compound	case	functional	result
second transition state in the aqueous cleavage of the Si-C bond of SiF3-CH2SiH3 (a cluster model of SiC or SiCO) by OH⁻	3 further explicit waters, etchant at 1 mol/L, associative path; at this point: Si-O forms, Si-C breaks and H transfer	ωB97M-V/SMD//B3LYP-D4	WBI(Si–C_leaving) 0.32; IAO atomic charge at the Si centre 1.94 e; IAO atomic charge on the departing C atom -1.10 e; Wiberg bond index of the forming Si–O bond 0.42
the intermediate in the aqueous cleavage of the Si-C bond of Si(OH)3-CH2SiH3 (a cluster model of SiC or SiCO) by F⁻	1 further explicit water, etchant at 1 mol/L, associative path; at this point: adduct	ωB97M-V/SMD//B3LYP-D4	WBI(Si–C_leaving) 0.71; IAO atomic charge at the Si centre 1.82 e; IAO atomic charge on the departing C atom -1.12 e; Wiberg bond index (WBI) for the new Si-F bond 0.43
intermediate in the aqueous cleavage of the Si-C bond of Si(CH2SiH3)2F-CH2SiH3 (a cluster model of SiC or SiCO) by F⁻	3 further explicit waters, etchant at 1 mol/L, associative path; at this point: adduct	ωB97M-V/SMD//B3LYP-D4	WBI(Si–C_leaving) 0.79; IAO atomic charge at the Si centre 1.59 e; IAO atomic charge on the departing C atom -1.07 e
second transition state in the aqueous cleavage of the Si-C bond of Si(OH)3-CH2SiH3 (a cluster model of SiC or SiCO) by HF2⁻	1 further explicit water, etchant at 1 mol/L, associative path; at this point: Si-C breaks and H transfer	ωB97M-V/SMD//B3LYP-D4	WBI(Si–C_leaving) 0.21; IAO atomic charge at the Si centre 1.93 e; IAO atomic charge on the departing C atom -1.21 e